| crystal | space group | system | method | remark | result |
|---|---|---|---|---|---|
| beta-Si3N4 | P63/m | C on N's site next to interstitial O, charge 0, Cs symmetry | RPBE at r2SCAN's lattice | - | oxygen–carbon bond distance in the defect center 1.384 Å |
| substitutional Pt impurity at a lattice site 4.2 Å beneath the (0001) surface of Ru | - | - | rev-vdW-DF2 | this method missed its lab check on pure metals | E$_f$(Pt_Ru) with respect to solid Pt and Ru -0.07 eV |
| Au on free-standing 1L h-BN with a V_B whose 3 under-coordinated rim atoms are replaced by O | - | at the site where it adsorbs | r2SCAN+rVV10 | this method missed its lab check | normal distance to the central plane of the 2D layer 2.40 Å |
| fluorinated monoclinic HfO$_2$($\bar{1}$11) with 18.3 × 10¹⁴ F atoms/cm² | - | one impact of a neutral 5 eV H atom, incident along the normal, aimed at a point 0.1 Å from the highest Hf atom, on a line that passes 0.54 Å from F 1.8 Å above the top and 0.10 Å from Hf at the top, slab at 0 K | r2SCAN molecular dynamics | not checked against measurements; one trajectory, not a mean | number of broken bonds remaining in the slab 0.00 |
| bond-breaking step CH$_3$CH(CH$_3$)OH* → CH$_3$CH(CH$_2$)OH* + hydrogen adatom on rhodium (111) with a preadsorbed CO density of 9.9 nm⁻² | - | surface cell area 1.01 nm² | harmonic transition-state theory on rev-vdW-DF2 | this method missed its lab check on clean surfaces' barriers; may be too fast, as any rise to the separated fragments isn't counted | base-10 logarithm of the forward reaction rate constant in s⁻¹ at 200 °C 5.8; base-10 logarithm of the forward reaction rate constant in s⁻¹ at 300 °C 7.0; base-10 logarithm of the forward reaction rate constant in s⁻¹ at 400 °C 7.8 |
| TiSi (titanium monosilicide) | Pnma, orthorhombic | V_Si–C complex, C coordination: 7 Ti + 2 Si, vacancy E$_f$ included, C ref.: CH$_4$ with H$_2$ evolved, Si ref.: pure element | PBEsol on rescaled r2SCAN geometries | not checked against measurements | solution energy without ZPE correction 3.40 eV; solution energy including r2SCAN zero-point energy 2.79 eV |
| NO on the mixed aluminum/rhodium-terminated RhAl (110) surface | - | - | detailed balance with unit sticking on optB88-vdW//rev-vdW-DF2 | the same calculation in rev-vdW-DF2 missed its lab check on binding energies | log10(k$_{des}$/s⁻¹) at 200 °C -0.6; log10(k$_{des}$/s⁻¹) at 300 °C 2.3; log10(k$_{des}$/s⁻¹) at 400 °C 4.3 |
| Ge | Fd-3m | interstitial Ag at the extrinsic stacking fault on (111), charge +1, relative to its lowest site in the bulk | HSE06 on r2SCAN geometries (VASP) | not checked against measurements | relative energy of the site adjacent to 4 germanium atoms at a distance of 0.4 Å from the middle of the fault -0.045 eV; relative energy of the site adjacent to 6 germanium atoms at a distance of 3.3 Å from the middle of the fault -0.230 eV |
| (Y, Nb) co-doped BaTiO$_3$ perovskite (1 Y and 1 Nb on Ti sites per 8 f.u.) | - | lowest-energy config. found, stress = 0, SG Cm, pseudocubic a ≤ b ≤ c | PBEsol on r2SCAN+rVV10 geometries | not checked against measurements | average a-axis dynamical effective charge of niobium 7.41 e; ⟨Z*$_{bb}$⟩ of Nb 7.41 e; mean Nb Born charge Z* parallel to the c axis 6.71 e; average a-axis dynamical effective charge of yttrium 4.99 e; ⟨Z*$_{bb}$⟩ of Y 4.99 e; mean Y Born charge Z* parallel to the c axis 4.92 e |
| InGaZnO$_4$ (indium gallium zinc oxide) | P2/m, monoclinic | vacancy–tin complex (V$_{\mathrm{O}}$–Sn$_{\mathrm{In}}$), in the cation-ordered cell, at the In site with 6 O nearest neighbours (average bond 2.19 Å) and the O site with 3 In and 1 Zn nearest neighbours (average bond 2.12 Å), spin moment 1 μB for charge +2 and 0 μB for charge +1 | HSE06 + one-dimensional multiphonon theory | one charge is never the lowest (negative U); the pair isn't bound at some charges; such values missed their lab check badly, and real capture can be far faster | hole capture cross-section σ$_p$ at 300 K via direct multiphonon emission, defect charge q = +1 before capture 4.8e-22 cm²; hole capture cross-section σ$_p$ at 150 K via direct multiphonon emission, defect charge q = +1 before capture 7.9e-24 cm²; hole capture cross-section σ$_p$ at 450 K via direct multiphonon emission, defect charge q = +1 before capture 5.2e-21 cm²; C$_p$ (300 K, direct multiphonon capture, defect charge q = +1 before capture) 3.9e-15 cm³/s; local Arrhenius activation energy of the cross-section for capturing a hole at charge +1, near 300 K 0.16 eV |
| amorphous In-Zn-O with In:Zn = 1:3 | - | Zn atom (bonded to 4 O; 2.98 Å from the defect) at an O vacancy holding two H (charge 0; as two H on metals; the missing O was bonded to 3 In and 1 Zn; nearest metals In at 2.1 Å, Zn at 2.1 Å, In at 2.2 Å, In at 2.6 Å and Zn at 2.9 Å) | DFT-r2SCAN | not checked against measurements; a learned potential made the glass; with the core hole its sign may differ | initial-state Zn 1s core-level shift (CLS) from the mean Zn binding energy in the defect-free film 0.04 eV; initial-state Zn 1s core-level binding energy shift relative to the same atom in the defect-free structure -0.09 eV |
| alpha-quartz silicon dioxide | - | gold dopant on a silicon site, N↑ − N↓ equivalent to 1 μB at q = -2 and 0 μB at q = -3, higher-lying local minimum at q = -2 | DFT-HSE06 | an unsure charge correction; one vibration describes it poorly; such values missed their lab check | Huang–Rhys S of the final charge state -2 after a vertical transition at the geometry of charge state -3 74; effective phonon energy at charge -2, -2/-3 configuration coordinate 14 meV; Huang–Rhys S of the final charge state -3 after a vertical transition at the geometry of charge state -2 73; effective phonon energy at charge -3, -2/-3 configuration coordinate 17 meV; FWHM at 0 K of the luminescence from hole capture by a centre of charge -3 0.54 eV |
| substitutional N impurity at a lattice site 4.6 Å beneath the (110) surface of Nb | - | structural relaxation displaces nitrogen from the site | RPBE on rescaled rev-vdW-DF2 geometries | the same calculation in rev-vdW-DF2 missed its lab check on pure metals | ΔE$_{sub}$ (N from NH$_3$(g) − 3/2 H$_2$(g), Nb to Nb(s)) 1.11 eV |
| NP-SnPtLa | - | at the r2SCAN equilibrium geometry, lattice constants ordered b < a < c | LAK | - | average Fermi velocity 3.99 ×10⁵ m/s |
| bare Si(100), with buckled dimers (p(2×2)) | - | Cl atom (bonded to Si of the surface; one of 2 alike) of reacted WOCl4 (split into Cl2OW (on Si) and 2 × Cl (on Si)), coverage 0.85 per nm² | PBEsol ΔSCF on r2SCAN+rVV10 geometries | not checked against measurements; other products may be lower | Cl 2p3/2 core-level shift with respect to W-bound Cl in gaseous WOCl$_4$ -2.03 eV |
| isolated Li⁰–S⁰ atom pair | - | lowest potential curve found, separated-atom asymptote set to zero | scalar-relativistic PBE0 | not checked against measurements | pair potential V(r) at r = 1.2 Å 7.028 eV; pair potential V(r) at r = 1.3 Å 3.864 eV; pair potential V(r) at r = 1.4 Å 1.601 eV; pair potential V(r) at r = 1.5 Å 0.028 eV; pair potential V(r) at r = 1.6 Å -1.034 eV |
| AlN in the flat-layer P6_3/mmc-type hexagonal structure (planarity imposed), 8.33% of cation sites occupied by Yb | - | zero stress, one Al$_{44}$Yb$_4$N$_{48}$ special quasirandom structure (SQS) | r2SCAN+rVV10 | - | average effective coordination number of Al 4.6; mean bond length around Al 1.954 Å; average effective coordination number of Yb 4.9; mean bond length around Yb 2.173 Å; average effective coordination number of N 4.5; mean bond length around N 1.964 Å |
| Be$_{12}$Ta | I4/mmm, tetragonal | structure optimized with r2SCAN | HSE06 + Boltzmann transport with a constant mean free path | the same calculation in r2SCAN missed its lab check | apparent carrier density 1/(e·abs(⟨R$_H$⟩)) at 295 K 2.02 ×10²² cm⁻³; Hall mobility per nm of mean free path at 295 K 1.93 cm²/Vs |
| the reaction WBr* → W* + Br* on W(110) | - | - | rev-vdW-DF2 | - | TS W···Br distance (bond cleavage) 2.94 Å; imaginary frequency of the transition state (magnitude, rigid slab) 60 cm⁻¹; net Bader charge on the adsorbate in the activated complex -0.53 e; zero-point energy contribution to the forward activation barrier -0.01 eV |
| Ir(C$_2$H$_5$)(CO)$_3$ on the mixed aluminum/iridium-terminated IrAl (110) surface | - | - | rev-vdW-DF2 | - | shortest interfacial Ir–Al bond, adsorbate Ir to surface Al 2.43 Å; d$_{min}$(Ir_ads-Ir_surf) 2.83 Å; shortest interfacial C–Ir bond, adsorbate C to surface Ir 1.91 Å; r$_{max}$(Ir–C), adsorbate-internal bonds 2.34 Å; adsorbate C–C bond length 1.52 Å; r$_{max}$(C–O), adsorbate-internal bonds 1.18 Å |
| rutile SnO2 | P42/mnm | Be on Sn's site | DFT-HSE06 | this charge state isn't settled | r$_{min}$(Be–O), charge state q = +2 1.57 Å; Δr(Be) from the lattice site, q = +2 0.82 Å; r$_{min}$(Be–O), charge state q = +1 1.61 Å; Δr(Be) from the lattice site, q = +1 0.77 Å; r$_{min}$(Be–O), charge state q = -1 1.61 Å; Δr(Be) from the lattice site, q = -1 0.84 Å |
| cell of 16 MgO formula units in the NaCl structure with 3 Be substituting for Mg | - | lowest-energy config. found, stress = 0, SG Cm, pseudocubic a ≤ b ≤ c | DFT (LDA) | not checked against measurements; includes local shifts around the defects | avg. Mg polar shift ∥ a 0.023 Å; average Mg polar off-centering along b 0.055 Å; average polar displacement of Mg along c 0.055 Å; ionic polarisation (point-charge model, formal valences) 31.2 μC/cm2 |
| gaseous SeI3 | - | name: selenium triiodide | ωB97M-V//ωB97X-D3(BJ) | - | cation relaxation energy (E$_{relaxed}$ − E$_{neutral}$ geometry) -0.78 eV; negative-ion energy change on relaxing from the neutral's geometry -0.77 eV |
| HCl-induced Si–Si bond scission in the silicon model cluster Si(SiH$_3$)F$_2$–SiH$_3$ in the aqueous phase | - | associative reaction path, 1 M etchant as a preformed complex, 3 added explicit waters | PBE0-D3(BJ)/SMD//B3LYP-D4 | this method missed its lab check; the change with temperature is unreliable | log10(k$_{Eyring}$/s⁻¹) per bond at 80 °C with 1 mol/L pre-associated etchant -6.1 |